Formula	Case	Theory	Remark	O K-edge absorption cross section at the 1st of 5 peaks [Mb]	Absolute height of the 2nd of 5 peaks in the oxygen K-edge absorption spectrum [Mb]	Maximum cross-section of the 3rd of 5 peaks in the O K-edge absorption spectrum [Mb]	σ_peak (O K-edge, peak 4 of 5) [Mb]	σ_peak (O K-edge, peak 5 of 5) [Mb]
amorphous form of InGaZnO4	O atom (neighbours Zn at 1.91 Å (which has 4 O), Zn at 2.06 Å (5 O), In at 2.09 Å (5 O), In at 2.28 Å (6 O)), defect-free, melt-quenched sample 6, broadened by 1 eV, energy scale aligned to the experimental peak of ZnO	r2SCAN with half a core hole	not checked against measurements; a learned potential made the glass	1.17	0.73	0.76	0.66	0.74